## monoclinic ZrO2 (space group P21/c), C on O's site next to N on O's site, charge +2, spin 1/2, on the O site with 3 Zr at a mean 2.09 Å and the O site with 3 Zr at a mean 2.09 Å, about C1 symmetry, nucleus: Zr with 6 O at 2.04 to 2.29 Å and 1 C at 2.41 Å, 2.41 Å from the atom with the most spin
r²SCAN on HSE06 geometries results
remark: hardly checked against measurements for such a metal; much of the isotropic part may be the PAW potential's error; the isotropic part is numerically unsure by about 3 MHz; the orbital term is left out, and may be large; the isotropic part lacks core polarization; in a test radical the isotropic part was over 25% off the all-electron value
isotropic component of the ⁹¹Zr hyperfine tensor: -17.9 MHz